crystal & space group & case & functional & remark & net magnetization [Bohr magnetons per atom] \\
\hline
tetragonal MnSn4Te5 (110) surface & I4, no. 79 & 13.8 Å thick film & r²SCAN & not the ground state & 0.50 \\
tetragonal Fe2Ir3Zn (110) surface & P4/mmm, no. 123 & 3.8 Å thick film & r²SCAN & - & 1.44 \\